| crystal | space group | theory | result |
|---|---|---|---|
| K3Sb2(NO3)2F7 | C2/m, monoclinic | r2SCAN | mean Bader basin volume (K) 18.6 Å³; mean Bader basin volume (Sb) 18.4 Å³; mean Bader basin volume (N) 5.3 Å³; mean Bader basin volume (O) 14.6 Å³; mean Bader basin volume (F) 15.3 Å³ |
| PuSbSe | P4/nmm, tetragonal | r²SCAN+rVV10 | mean Bader basin volume (Pu) 21.1 Å³; mean Bader basin volume (Sb) 27.4 Å³; mean Bader basin volume (Se) 28.7 Å³ |
| V2Cr6Mn | C2/m, monoclinic | r2SCAN | mean Bader basin volume (V) 11.6 Å³; mean Bader basin volume (Cr) 13.3 Å³; mean Bader basin volume (Mn) 14.3 Å³ |
| MgCu2In2 | Pmmn, orthorhombic | r2SCAN | mean Bader basin volume (Mg) 6.4 Å³; mean Bader basin volume (Cu) 19.0 Å³; mean Bader basin volume (In) 23.8 Å³ |
| diamminecadmium chloride | C2/m, monoclinic | r²SCAN+rVV10 | mean Bader basin volume (Cd) 15.9 Å³; mean Bader basin volume (N) 15.8 Å³; mean Bader basin volume (H) 3.6 Å³; mean Bader basin volume (Cl) 30.6 Å³ |
| CsCuBeS2 | Cmme, orthorhombic | r2SCAN | mean Bader basin volume (Cs) 34.8 Å³; mean Bader basin volume (Cu) 16.4 Å³; mean Bader basin volume (Be) 2.1 Å³; mean Bader basin volume (S) 29.5 Å³ |
| CaAuZn2Al | Imm2 | r2SCAN | mean Bader basin volume (Ca) 14.2 Å³; mean Bader basin volume (Au) 31.3 Å³; mean Bader basin volume (Zn) 19.4 Å³; mean Bader basin volume (Al) 12.6 Å³ |
| RbRhIO6 | P312 | r2SCAN | mean Bader basin volume (Rb) 27.1 Å³; mean Bader basin volume (Rh) 11.2 Å³; mean Bader basin volume (I) 9.1 Å³; mean Bader basin volume (O) 15.2 Å³ |